Computed values

GeSc2Te4 (I-4), with the lattice vectors of GeIn2Te4 by WC -> effective mass of electrons 0.81 m₀
Fe3Ni4 (R3) by DFT-r2SCAN -> computed bandgap energy 0.0 eV
Fe2Pd3Pt2Ni (Pmm2) by r²SCAN-L (remark: doubtful: it includes the strain energy of another functional's geometry) -> formation energy per atom -0.1 eV atom⁻¹
MoSn2S2Se4 (P3m1), at 6 GPa by rev-vdW-DF2 -> density of states within about 0.2 eV of the Fermi energy 0.201 states/eV per atom
GeSnSTe (R3m) by DFT-r2SCAN -> formation energy per atom -0.2 eV atom⁻¹
AgTeS2 (Pmn21) by DFT-PBEsol (remark: without LO-TO splitting) -> highest optical phonon frequency at Γ 361 cm-1
NiCr2S4 (Fd-3m), with the lattice vectors of NiRh2S4 by DFT-PBEsol (remark: doubtful) -> total magnetic moment per atom 0.6 μ_B/atom
Rb2KHg3Bi2 (R-3m), with the lattice vectors of Rb2KAu3Bi2 by DFT-HSE06 -> density of states within about 0.2 eV of the Fermi energy 0.567 states/eV per atom